r2SCAN meta-GGA predicts that HfRh5As (#123) has a real part of the dielectric function at 633 nm of 6.3 and an imaginary part of the dielectric function at 633 nm of 21.

r2SCAN meta-GGA predicts that SrNiGe2 (#166) has a real part of the dielectric function at 633 nm of 0.00 and an imaginary part of the dielectric function at 633 nm of 12.

r2SCAN meta-GGA gives ScTaRu2 (#51) a real part of the dielectric function at 633 nm of 11 and an imaginary part of the dielectric function at 633 nm of 27.

r2SCAN meta-GGA predicts that Sc2HfIr5B2 (#127) has a real part of the dielectric function at 633 nm of 11 and an imaginary part of the dielectric function at 633 nm of 19.

r2SCAN meta-GGA predicts that Sc4Rh2CuZn (#166) has a real part of the dielectric function at 633 nm of -1.0 and an imaginary part of the dielectric function at 633 nm of 8.3.

r2SCAN meta-GGA predicts that TaVP (#189) has a real part of the dielectric function at 633 nm of 3.0 and an imaginary part of the dielectric function at 633 nm of 37.

r2SCAN+rVV10 gives AgSb6Te10 (#166) a real part of the dielectric function at 633 nm of 6.2 and an imaginary part of the dielectric function at 633 nm of 50.

r2SCAN meta-GGA gives SmPdHg (#189) a real part of the dielectric function at 633 nm of -1.7 and an imaginary part of the dielectric function at 633 nm of 15.

r2SCAN meta-GGA predicts that Ti3CS (Cmcm) has a real part of the dielectric function at 633 nm of -1.4 and an imaginary part of the dielectric function at 633 nm of 21.

r2SCAN meta-GGA predicts that Ti4PdPt (#123) has a real part of the dielectric function at 633 nm of -5.9 and an imaginary part of the dielectric function at 633 nm of 30.

r2SCAN meta-GGA predicts that Ta4CP2 (P-62m) has a real part of the dielectric function at 633 nm of 3.8 and an imaginary part of the dielectric function at 633 nm of 23.

r2SCAN meta-GGA gives Y5Sc4In4 (#87) a real part of the dielectric function at 633 nm of -5.3 and an imaginary part of the dielectric function at 633 nm of 15.

r2SCAN meta-GGA predicts that YPdZnGe2 (I-4m2) has a real part of the dielectric function at 633 nm of -0.10 and an imaginary part of the dielectric function at 633 nm of 17.

r2SCAN meta-GGA gives La3Rh2Zn9 (#71) a real part of the dielectric function at 633 nm of -8.7 and an imaginary part of the dielectric function at 633 nm of 15.

r2SCAN meta-GGA gives Rh6Ga5Sn (#65) a real part of the dielectric function at 633 nm of 3.3 and an imaginary part of the dielectric function at 633 nm of 14.

r2SCAN meta-GGA gives Zr3Ru2In (P4/mmm) a real part of the dielectric function at 633 nm of 1.9 and an imaginary part of the dielectric function at 633 nm of 27.

r2SCAN meta-GGA gives Y3Mg3Pd2Ga (#189) a real part of the dielectric function at 633 nm of -6.0 and an imaginary part of the dielectric function at 633 nm of 21.

r2SCAN meta-GGA gives Cu2AgAu (#8) a real part of the dielectric function at 633 nm of -11 and an imaginary part of the dielectric function at 633 nm of 6.7.

r2SCAN+rVV10 gives FrTlH (R-3m) a real part of the dielectric function at 633 nm of 1.1 and an imaginary part of the dielectric function at 633 nm of 6.9.

r2SCAN meta-GGA predicts that LaPtH5 (C2/c) has a real part of the dielectric function at 633 nm of 5.8 and an imaginary part of the dielectric function at 633 nm of 4.7.

r2SCAN meta-GGA gives ScPd4Al3 (#166) a real part of the dielectric function at 633 nm of -2.8 and an imaginary part of the dielectric function at 633 nm of 13.

r2SCAN meta-GGA gives TiNiZnIn (#216) a real part of the dielectric function at 633 nm of 6.3 and an imaginary part of the dielectric function at 633 nm of 14.

r2SCAN meta-GGA predicts that Ni5Pd (Cmmm) has a real part of the dielectric function at 633 nm of -17 and an imaginary part of the dielectric function at 633 nm of 22.

r2SCAN meta-GGA gives CaTi2Rh2 (#139) a real part of the dielectric function at 633 nm of 2.2 and an imaginary part of the dielectric function at 633 nm of 16.